{"compound": "reaction RhO(MeCp)* → Rh(MeCp)* + O* on Rh(211)", "method": "optB88-vdW//rev-vdW-DF2", "remark": "this method puts whole depositions too far uphill", "reaction energy relative to isolated adsorbed species, without coadsorbate interactions [eV]": -0.46}
{"compound": "polar orthorhombic (Pca21) Hf0.5Zr0.5O2 with C on 3.12% of the cation sites", "system": "stress-free, one quasi-random Zr16Hf15CO64 cell", "method": "r2SCAN+rVV10", "one third of the trace of the static dielectric tensor at fixed strain": 22.1, "static dielectric tensor component ε_11 at fixed strain, with 1 along the long axis a": 19.7, "constant-strain static dielectric constant, b-axis component": 23.0, "polar-axis (c) static dielectric constant, strain-clamped": 23.6}
{"compound": "an O vacancy with added F near the interface of amorphous HfO2 on amorphous In3GaZn2O8", "system": "2.9 Å into the amorphous In3GaZn2O8 from interface 1", "method": "HISS", "remark": "one site in one model; includes a wider rearrangement of the stack; a lower structure may be missing; not checked against measurements", "energy required to remove the F atom to a free atom, with the Fermi level at the VBM of amorphous In3GaZn2O8 [eV]": 2.26, "fluorine binding energy (positive when bound, relative to the free atom) for a midgap Fermi level in amorphous In3GaZn2O8 [eV]": 3.85}
{"compound": "4H-SiC", "space_group": "P63mc", "system": "B on C's site next to interstitial O, 4H polytype, charge 0, spin 1/2, on the hexagonal site of C, about Cs symmetry, nucleus: Si with 4 C at 1.88 to 1.89 Å, 4.66 Å from the atom with the most spin", "method": "PBEsol on HSE06 geometries", "remark": "this charge is never the stable one", "net spin within the atom's Voronoi cell [electrons]": 0.030}
{"compound": "gaseous Ru(C2H5)I(CO)4", "method": "ωB97X-D3(BJ)", "electric dipole moment [D]": 3.76}
{"compound": "S at the Σ11 (113)[1-10] STGB in bcc Mo", "system": "one impurity atom per 0.99 nm²", "method": "r2SCAN meta-GGA", "remark": "only its sign was checked against measurements", "Rice-Wang change in cleavage work per impurity atom (negative when embrittling), impurity at its minimum-energy site on either cleaved surface [eV]": -2.05, "change in work of separation per unit area (solute at its most stable site on either fracture surface) [J m-2]": -0.33}
{"compound": "gaseous RuH2F", "system": "name: fluorodihydridoruthenium", "method": "binary-encounter-Bethe (BEB) theory on Hartree-Fock orbitals with an ωB97M-V threshold", "remark": "not checked against measurements; Hartree-Fock's electronic state may differ from DFT's; a species has a lower, rearranged form", "total ionization cross section at an incident electron energy of 70 eV [Å²]": 6.99, "total ionization cross section at an incident electron energy of 100 eV [Å²]": 7.02, "total ionization cross section at an incident electron energy of 200 eV [Å²]": 5.94, "total ionization cross section at an incident electron energy of 500 eV [Å²]": 3.70, "total ionization cross section at an incident electron energy of 1000 eV [Å²]": 2.30}
{"compound": "low-density a-InGaZnO4 model with ρ = 5.24 g·cm⁻³", "system": "Ga atom (with a share of the trapped electrons; neighbours O at 1.86, 1.88 and 1.88 Å; nearest metal In at 2.70 Å; 3.15 Å from the defect) at interstitial H (charge -1; as a hydroxyl; nearest metals In at 2.4 Å, In at 2.5 Å, Zn at 2.6 Å, Zn at 2.8 Å and Ga at 3.1 Å)", "method": "r2SCAN meta-GGA", "remark": "such values missed their lab check; a learned potential made the glass; metals trap two of the electrons, and in HSE06 such forms are almost never as stable as charge +1; includes a lasting rearrangement of the glass", "⁷¹Ga quadrupolar coupling constant C_Q [MHz]": 12.1, "quadrupole asymmetry parameter η": 0.34}
{"compound": "Ga2O3 with an amorphous structure", "system": "O atom (neighbours Ga at 1.82 Å (which has 5 O), Ga at 1.84 Å (4 O), Ga at 1.89 Å (4 O); 3.07 Å from the defect) at an O vacancy (charge +2; the missing O was bonded to 3 Ga; nearest metals Ga at 2.2 Å, Ga at 2.4 Å, Ga at 2.7 Å, Ga at 3.4 Å and Ga at 3.5 Å), broadening width 1 eV, energies corrected to reproduce the experimental peak in ZnO", "method": "LAK with a full core hole on r2SCAN geometries", "remark": "such values missed their lab check; a learned potential made the glass", "X-ray absorption onset E_onset at the O K edge (0.25 Mb criterion) [eV]": 533.18, "center of gravity of the O K-edge absorption from 528 to 548 eV [eV]": 538.86, "O K-edge NEXAFS peak position (1st of 2) [eV]": 535.1, "O K-edge NEXAFS peak energy (2nd peak out of 2) [eV]": 537.0}
{"compound": "amorphous-phase CaMgSi2O6", "system": "reaction Mg-O + H2O → Mg-OH + H-O of one molecule with one Mg-O bond, at one 2.02 Å bond picked for a low transition state and for a low product, with the attacked Mg bonded to 5 O, and the leaving O to 1 Si, 1 Mg and 1 Ca at angles of 88° and 118° to the bond", "method": "transition-state theory on r2SCAN+rVV10", "remark": "not checked against measurements; a learned potential made the glass; other bonds change too; the search is unsure in glasses with a metal; the attacked bond doesn't fully break; includes a lasting rearrangement of the glass; no tunnelling or back reaction", "log10 per-bond rate (s⁻¹, equilibrated with 1 bar of gas, 400 °C)": 11.1, "log10 per-bond rate (s⁻¹, equilibrated with 1 bar of gas, 900 °C)": 8.9}
{"compound": "the gas-phase ion-pair formation e⁻ + AlBr3(C2H4) → AlBr3⁻ + C2H4⁺ + e⁻", "method": "PBE0-D3(BJ)//ωB97X-D3(BJ)", "remark": "not checked against measurements", "thermochemical reaction threshold ΔE(0 K) [eV]": 9.16}
{"compound": "bcc W(110) surface with randomly deposited O at a coverage of 15.8 atoms/nm² after annealing", "system": "mean over 2 configurations, 114 Å² surface unit cell", "method": "PBEsol+SOC + Boltzmann transport", "remark": "the same calculation in r2SCAN missed its lab check", "1 - p (0 for a specular surface)": 0.530, "⟨Δρ·d⟩ per surface, average over current directions, thick film [μΩ cm nm]": 8.35, "Δρ·d per surface, thick-film limit, I ∥ [001] [μΩ cm nm]": 9.60, "Δρ·d per surface, thick-film limit, I ∥ [1-10] [μΩ cm nm]": 7.11}
{"compound": "orthorhombic ZrAl", "space_group": "Cmcm", "system": "vacancy-mediated Al self-diffusion jump, jump distance 3.37 Å, fractional displacement (1, 0, 0)", "method": "r2SCAN meta-GGA", "remark": "not checked against measurements; not relaxed in its magnetic state", "activation barrier for the jump [eV]": 2.19}
{"compound": "zinc-blende gallium arsenide", "system": "H–vacancy complex (H_i–V_Ga), charge 0, spin 1, about Cs symmetry, nucleus: As with 3 Ga at 2.44 to 2.47 Å, 3.68 Å from the atom with the most spin", "method": "HSE06 hybrid DFT", "remark": "the ground state is unsure; the isotropic part lacks core polarization; in a test radical the isotropic part was over 25% off the all-electron value", "arsenic-75 hyperfine tensor eigenvalue with the smallest absolute value [MHz]": 179, "⁷⁵As A-tensor principal value (second largest in magnitude) [MHz]": 182, "⁷⁵As hyperfine principal component A_zz (largest in magnitude) [MHz]": 300}
{"compound": "SiH2F_ads → SiHF_ads + H_ads on silicon-terminated tetragonal MoSi2(112)", "method": "r2SCAN+rVV10//rev-vdW-DF2", "remark": "the same calculation in rev-vdW-DF2 missed its lab check; the path may rise further; only an estimate, as no saddle converged", "forward activation barrier from the adsorbed reactant [eV]": 0.51}
{"compound": "gas-phase oxidative-addition pathway from Co(CO)3 + CH3CH2I to Co(C2H5)I(CO)3", "method": "r2SCAN-D4//ωB97X-D3(BJ)", "remark": "the same calculation in ωB97M-V missed its lab check on activation energies; backside and radical paths weren't searched", "enthalpy of activation at 298 K (doublet pathway, from separated reactants) [kJ mol⁻¹]": 14.8}
{"compound": "Al2O3/GaN(0001) interface", "system": "O atom (bonded to 3 Al at 1.72 to 1.85 Å; 4.4 Å from the defect's centre; 5.1 Å into the amorphous Al2O3 from the interface at the Ga face (0001) of GaN) at an O vacancy (charge +2; 3.6 Å into the amorphous Al2O3 from the interface at the Ga face (0001) of GaN) in a stack", "method": "r2SCAN ΔSCF on HSE06 geometries", "remark": "atoms' shifts narrowly missed their lab check; one small model of the interface; the glass has partly ordered; includes a wider rearrangement of the stack", "change in the same atom's O 1s binding energy on introducing the defect [eV]": 0.91}
{"compound": "RuCl4* dissociation to RuCl3* + Cl* at the (0001) surface of ruthenium", "method": "harmonic transition-state theory on r2SCAN+rVV10//rev-vdW-DF2", "remark": "the same calculation in rev-vdW-DF2 missed its lab check on barriers; may be bound too weakly, as this method favours another spin; it probably has a faster way to split; further bonds break past the saddle", "base-10 logarithm of the forward reaction rate constant in s⁻¹ at 200 °C": 10.0, "base-10 logarithm of the forward reaction rate constant in s⁻¹ at 300 °C": 10.5, "base-10 logarithm of the forward reaction rate constant in s⁻¹ at 400 °C": 10.9, "log10 of the reverse rate constant in s⁻¹ at 300 °C, per site at unit coverages": 9.7, "log10 of the reaction probability per incident gas molecule at 300 °C": 0.0}
{"compound": "Mg-doped m-Hf0.5Zr0.5O2 (P21/c), 3.12 cat% Mg, with 1.56% compensating O vacancies", "system": "on a (001) polar-phase template at +2% epitaxial strain, in its own energetically favored orientation, one Zr16Hf15MgO63 quasirandom configuration", "method": "r2SCAN+rVV10", "mean Born dynamical charge of Mg [e]": 2.26, "mean Born dynamical charge of Hf [e]": 5.15, "mean Born dynamical charge of Zr [e]": 5.23, "mean Born dynamical charge of O [e]": -2.59}
{"compound": "gas-phase reaction Zr(OEt)4 → Zr(OEt)3 + OEt", "method": "ωB97M(2)//PBE0-D3(BJ)", "remark": "not checked against measurements", "BDE_298 [kJ mol⁻¹]": 470.6}
{"compound": "orthorhombic LuB2C", "space_group": "Pbam", "system": "DFT-r2SCAN optimised structure, c_0 < a_0 < b_0", "method": "r2SCAN + Boltzmann transport with a constant relaxation time", "remark": "this method missed its lab check on Hall coefficients for a constant mean free path; so anisotropic that a polycrystal's value can lie far from the mean", "ordinary Hall effect (OHE) coefficient in a weak a-axis magnetic field at 295 K (negative for electrons) [×10⁻¹⁰ m³/C]": -0.671, "ordinary Hall effect (OHE) coefficient in a weak b-axis magnetic field at 295 K (negative for electrons) [×10⁻¹⁰ m³/C]": 2.16, "low-field ordinary Hall coefficient R_H at 295 K for B ∥ c [×10⁻¹⁰ m³/C]": 3.53, "ordinary Hall coefficient R_0 in the weak-field limit at 295 K, averaged over directions (negative for electron-like carriers) [×10⁻¹⁰ m³/C]": 1.68}
{"compound": "cyclo[CH2CH2CH2CH2CHCH]* → cyclo[CH2CH2CH2CHCHCH]* + H* on C54-type TiSi2(111) with Si termination", "method": "r2SCAN+rVV10//rev-vdW-DF2", "remark": "not checked against measurements", "reaction energy relative to isolated adsorbed species, without coadsorbate interactions [eV]": 0.45}
{"compound": "pristine bixbyite-type Y2O3(111)", "system": "O atom (in ClMoO2; bonded to Mo) of reacted MoO2Cl2 (split into ClMoO2 (on O and Y) and Cl (on Y)), θ = 0.52 nm⁻²", "method": "r2SCAN on r2SCAN+rVV10 geometries", "remark": "other products may be lower", "initial-state Bader charge of O (no core hole) [e]": -0.77, "O Bader charge (core-hole state, incl. hole charge) [e]": -0.50, "increase in the adsorbate's Bader electron population with the core hole (an overestimate of the charge transfer)": 0.44}
{"compound": "OH/H-terminated Si(100)-(2×1) (one of each per dimer, all OH on the same side of the dimer row)", "system": "surface O atom (bonded to Si, and to C of the adsorbate; level with the adsorbate-free surface's top heavy atom) beside reacted CF2 (turned into CHF2 (with H from the slab, on O)), θ = 0.85 nm⁻²", "method": "r2SCAN on r2SCAN+rVV10 geometries", "remark": "other products may be lower", "initial-state Bader charge of O (no core hole) [e]": -1.42, "O Bader charge (core-hole state, incl. hole charge) [e]": -0.82}
{"compound": "interstitial H in a stack of orthorhombic Hf0.5Zr0.5O2 between TiN(111) electrodes with 5.6 more O per nm²", "system": "8.1 Å from the electrode's outer plane at interface 1, in the orthorhombic Hf0.5Zr0.5O2, 6.3×10¹³ per cm²", "method": "LAK", "remark": "one site in one model; only one void was searched; not checked against measurements", "defect formation energy for electrons exchanged with the electrode Fermi level, with respect to H2 molecules [eV]": 0.14}
{"compound": "reversible dissociation of C3H7NO2(aq) to C3H6NO2⁻(aq) and H⁺(aq)", "system": "ligand, in any protonation state: β-alaninate", "method": "ωB97M-V/SMD//B3LYP-D4 with 12 explicit outer waters", "remark": "the method's mean absolute error on like measurements is 1.1 log units", "pK_a at 25 °C": 9.6, "standard free energy of reaction (ΔG°_r, 25 °C) [kJ mol⁻¹]": 54.7}
{"compound": "Ge(111), with one Cl on each top Ge atom", "system": "etch step (*Ge)2GeCl2 + HCl(g) → (*Ge)GeCl3 + *GeH (HCl breaking the Ge-Ge back bond; once the site has reacted with 1 HCl), 1.25 nm² cell", "method": "r2SCAN+rVV10", "remark": "this method missed its lab check on barriers; a barrierless path may exist; a higher saddle may lie on the way; includes the strain of a crowded layer; other bonds change too; the saddle covers only a later part of the step", "E(TS) − E(adsorbed state) [eV]": 1.31, "apparent activation barrier relative to the separated reactants [eV]": 1.15, "effective barrier, defined as the largest rise from any state to a later state [eV]": 1.31}
{"compound": "gaseous TiF4(NCMe)", "system": "name: (acetonitrile)tetrafluorotitanium", "method": "ωB97M-V without VV10//ωB97X-D3(BJ)", "remark": "not checked against measurements", "isotropic static electronic polarizability [Å^3]": 9.48}
{"compound": "hydroxylated monoclinic ZrO2(-111), with 4.5 bridging OH per nm², after replacing 3.0 OH per nm² by F", "system": "1.33 nm² cell", "method": "HSE06//r2SCAN+rVV10", "vacuum potential energy step change from the unmodified surface, relative to the deep-slab potential [eV]": 0.41}
{"compound": "wurtzite Ga0.75Sc0.25N doped with 2.08% In on the cation sites", "system": "cell and ions relaxed to zero stress, single Ga35Sc12InN48 SQS cell", "method": "r2SCAN+rVV10", "mean BEC of Ga perpendicular to c [e]": 2.69, "mean Z*_zz of Ga (z ∥ c) [e]": 2.79, "mean BEC of Sc perpendicular to c [e]": 3.01, "mean Z*_zz of Sc (z ∥ c) [e]": 3.29, "mean BEC of In perpendicular to c [e]": 2.74, "mean Z*_zz of In (z ∥ c) [e]": 2.86}
{"compound": "amorphous phase of In-Ga-Zn-O with 1:3:2 cation stoichiometry", "system": "O atom (bonded to 2 In and 2 Ga; 3.91 Å from the defect) at an O vacancy holding one H (charge -1; as H on metal; the missing O was bonded to 1 In, 1 Ga and 1 Zn; nearest metals Zn at 1.5 Å, Ga at 1.6 Å, In at 2.4 Å, Ga at 3.1 Å and Zn at 3.3 Å)", "method": "r2SCAN meta-GGA", "remark": "such values missed their lab check; a learned potential made the glass; the structure isn't a minimum in HSE06; metals trap two of the electrons, and in HSE06 such forms are almost never as stable as charge +1", "C_Q(¹⁷O) [MHz]": 3.69, "quadrupole asymmetry parameter η": 0.79}
{"compound": "amorphous ternary oxide containing indium and zinc in a mole ratio of 1 to 1", "system": "O atom (bonded to 3 In and 1 Zn; 3.07 Å from the defect) at an O vacancy holding two H (charge +2; as one H on metal and a hydroxyl; the missing O was bonded to 4 In; nearest metals In at 2.0 Å, In at 2.1 Å, In at 2.4 Å, In at 2.6 Å and In at 3.5 Å)", "method": "HSE06 on r2SCAN geometries", "remark": "such values missed their lab check; a learned potential made the glass", "C_Q(¹⁷O) [MHz]": 2.90}